initially bare Al(110), then modified (added F: 6.7 per nm²), recoil ejection of AlF from the surface, kick along the outward normal to the group AlF as a whole with ligands that it shared with its neighbours, which has 7 Al-Al and 1 F-Al bonds to the surface and whose Al lies 3.85 Å below the highest atom, 0.90 nm² cell at 0 K / DFT-r2SCAN (remark: this method missed its lab check on differences between elements' cohesive energies) / unrelaxed removal energy of neutral AlF (all atoms fixed): 4.17 eV
α-phase Al2O3(0001), bare before modification, O replaced by 2 Cl, 2.9 per nm², recoil ejection of AlCl from the surface, kick along the outward normal to the group fragment of 1 Al and 1 Cl as a whole, which has 2 Al-O and 2 Al-Cl bonds to the surface and whose Al lies 1.64 Å below the highest atom, 1.37 nm² cell at 0 K / RPBE on r²SCAN geometries (remark: not checked against measurements) / frozen-atom removal energy (to take neutral fragment of 1 Al and 1 Cl far away with every atom frozen): 8.28 eV
a-InGaZnO4 with each replaced O exchanged for 2 F, 3.4 per nm², starting from the bare surface, recoil ejection of ZnF from the surface, kick along the outward normal to the group ZnF as a whole with ligands that it shared with its neighbours, which has 2 Zn-O, 2 Zn-F and 1 F-Ga bonds to the surface and whose Zn lies 1.20 Å below the highest atom, 1.16 nm² cell at 0 K / PBEsol on r²SCAN geometries (remark: not checked against measurements; a learned potential made the glass) / unrelaxed removal energy of neutral ZnF (all atoms fixed): 8.24 eV
Si0.5Ge0.5(100)-(2×1), with one H on each dimer atom, recoil ejection of H from the surface, kick 50° from the outward normal at a random open azimuth to the H atom, which has 1 H-Ge bond to the surface and is outermost, 1.22 nm² cell at 0 K / r²SCAN+rVV10 on r²SCAN geometries (remark: not checked against measurements) / rigid dissociation energy for loss of neutral H (no atoms relaxed): 3.18 eV
clean Mo(110) surface after addition of 7.2 Br/nm², recoil ejection of Br from the surface, PKA: outermost Br with 3 Br–Mo bonds to the surface, direction: outward normal, cell: 0.84 nm², temperature: 0 K / PBEsol on r²SCAN geometries (remark: the same calculation in r2SCAN missed its lab check on differences between elements' cohesive energies) / rigid dissociation energy for loss of neutral Br (no atoms relaxed): 4.01 eV
initially bare amorphous HfO2, then modified (added HF: 10.0 per nm²), recoil ejection of H from the surface, kick along the outward normal to the H atom, which has 1 H-F bond to the surface and lies 2.12 Å below the highest atom, 1.19 nm² cell at 0 K / DFT-r2SCAN (remark: not checked against measurements; a learned potential made the glass) / rigid dissociation energy for loss of neutral H (no atoms relaxed): 6.01 eV
HCl-modified α-quartz SiO2(0001) (initially bare, siloxane-bridged, 3.5 HCl/nm²), recoil ejection of H from the surface, T = 0 K, cell area A = 1.44 nm², outward recoil ⊥ surface, outermost H bound to 1 surface O / RPBE on r²SCAN geometries (remark: not checked against measurements) / rigid dissociation energy for loss of neutral H (no atoms relaxed): 5.27 eV
MoS2 monolayer after addition of F at an areal density of 5.7 per square nanometre, recoil ejection of MoF6S2 from the surface, MoF6S2 recoiling as a unit along the outward normal, bound to the surface by 1 Mo–S bond, its Mo initially 2.59 Å below the uppermost atom, 1.40 nm² supercell at 0 K / DFT-r2SCAN (remark: not checked against measurements) / unrelaxed removal energy of neutral MoF6S2 (all atoms fixed): 0.80 eV
initially clean Si(100)-p(2×2) (asymmetric dimers) with 1.7 HF/nm² added, recoil ejection of SiF from the surface, center-of-mass impulse on SiF along the outward normal, with its Si atom 1.50 Å below the highest atom and 3 Si-Si bonds to the substrate, cell area 1.18 nm², T = 0 K / DFT-r2SCAN (remark: this method missed its lab check on differences between elements' cohesive energies) / unrelaxed removal energy of neutral SiF (all atoms fixed): 6.26 eV
clean (110) face of rutile SnO2, recoil ejection of O from the surface, velocity given to the outermost O atom at 50° from the outward normal, random unshadowed azimuth, O-Sn bonds to the surface: 2, 1.29 nm² cell, T = 0 K / HSE06 on r²SCAN geometries (remark: not checked against measurements; not converged with the k-mesh) / rigid dissociation energy for loss of neutral O (no atoms relaxed): 5.29 eV
initially bare cubic TaN(100), then modified (added Cl: 1.3 per nm²), recoil ejection of Cl from the surface, T = 0 K, cell area A = 0.77 nm², outward recoil ⊥ surface, outermost Cl bound to 1 surface Ta / DFT-r2SCAN (remark: not checked against measurements) / rigid dissociation energy for loss of neutral Cl (no atoms relaxed): 4.68 eV
GaAs(110) with every top-layer Ga capped by one OH group and every top-layer As capped by one H, recoil ejection of AsH from the surface, recoil group: whole AsH, direction: outward normal, As-Ga bonds to surface: 3, depth of group's As below highest atom: 2.08 Å, cell: 1.35 nm², temperature: 0 K / DFT-r2SCAN (remark: not checked against measurements) / unrelaxed removal energy of neutral AsH (all atoms fixed): 5.34 eV